Calculated properties

Task: estimate the DFT-LDA result for Cu₃P (P6₃22).
Answer: computed Eg 0.00 eV

Q: What does r2SCAN+SOC give for Y₂Al₂Se (R3̄m)?
A: The E_form is -1.13 eV atom⁻¹.

Q: What does MACE-MPA-0 (machine-learned potential) give for LaAu₂Sn₂ (I4/mmm)?
A: The E_form is -0.56 eV atom⁻¹.

Q: What does r²SCAN give for VW₂ (I4/mmm) (+4.5% shear, axes [001] and [110])?
A: The frequency of the lowest Γ-point optical mode (negative values denote imaginary frequencies) is 163.0 cm⁻¹.

Task: estimate the DFT-LDA result for TiMo₃S₄Te₄ (P3m1).
Answer: computed Eg 0.00 eV

Q: What does HSE give for Hf₂TiSe₆ (C2/m)?
A: The computed direct band gap is 0.743 eV.

Q: What does r2SCAN+D3(BJ) give for AlGa3S4F4 (P3m1)?
A: The computed Eg is 4.00 eV.

Q: What does GGA-PBEsol give for La₄RuZn (Cmmm)?
A: The frequency of the lowest Γ-point optical mode (negative values denote imaginary frequencies) is -36.32 cm⁻¹.

Task: estimate the PET-OMAD-S (machine-learned potential) result for CaZnAl2 (R-3m).
Answer: volume per atom 21.5 A^3/atom

Task: estimate the GGA-PBEsol result for Cd₂Si₂PSb₂As (C2).
Answer: volume per atom 25.8 A^3/atom

Task: estimate the GGA-PBEsol result for AcKSe2 (R-3m).
Answer: computed direct band gap 2.598 eV

Q: What does r²SCAN give for Ta3Al2Si4 (C2)?
A: The electron-phonon coupling strength λ is 0.156 and the electronic mean free path ℓ at 300 K is 24.27 nm.

Task: estimate the DFT-LDA result for δ-AuSn (P6₃/mmc).
Answer: DOS within ~0.2 eV of EF 0.315 states/eV per atom and avg. Fermi velocity vF 11.43 10⁵ m/s

Q: What does PET-OMat-S (machine-learned potential) give for Ru₂CoAl₃ (P4/mmm)?
A: The volume per atom is 13.0 A^3/atom.

Task: estimate the r²SCAN result for Ni₃CuAl₄ (P4/mmm).
Answer: crystal density 6.007 g/cm3, mean nearest-neighbour (NN) spacing 2.483 Å, length of lattice vector a 2.877 Å, c-axis lattice parameter 11.61 Å and average distance from the Ni site to its 8 nearest neighbors 2.480 Å

Q: What does GGA-PBEsol give for BaPdTe₂ (I4̄m2)?
A: The DOS within ~0.2 eV of EF is 0.417 states/eV per atom, the avg. Fermi velocity vF is 4.688 10⁵ m/s, the arithmetic mean of the Voigt and Reuss shear moduli is 20.97 GPa, the Hill Young's modulus EH is 55.90 GPa, the c11 is 87.88 GPa and the c12 is 37.11 GPa.

Task: estimate the GGA-PBEsol result for RuGa₂Al₆ (P6̄2m).
Answer: volume per atom 15.8 A^3/atom

Q: What does r²SCAN give for LaTeF (P6₃/mmc)?
A: The me* is 0.33 m0.

Q: What does HISS give for VWMo₂Si₈ (P4/mmm)?
A: The frequency of the lowest Γ-point optical mode (negative values denote imaginary frequencies) is 117.5 cm⁻¹.

Q: What does r2SCAN+rVV10 give for Sc₂MnRu₂Sn (P3̄m1)?
A: The volume per atom is 16.5 A^3/atom.

Q: What does WC give for zinc blende BeS ((110) plane strained biaxially by -1%)?
A: The computed direct band gap is 5.475 eV.

Q: What does r²SCAN give for VCrNi8 (P4/m) (+1.2% biaxial strain in the (001) plane)?
A: The DOS within ~0.2 eV of EF is 1.204 states/eV per atom, the elastic strain energy is 2.283 meV atom⁻¹ and the mean in-plane stress (negative in compression) is 2.871 GPa.

Q: What does GGA-PBEsol give for GaAl₂P₃ (I4̄m2) (under biaxial strain of +2% in the (001) plane, other dimensions fixed)?
A: The elastic strain energy is 9.229 meV atom⁻¹ and the mean in-plane stress (negative in compression) is 3.572 GPa.

Q: What does HSE give for Cd₄Hg₂STe₅ (P3m1) ((0001) plane strained biaxially by +2%)?
A: The computed direct band gap is 0.493 eV, the elastic strain energy is 6.229 meV atom⁻¹ and the mean in-plane stress (negative in compression) is 1.431 GPa.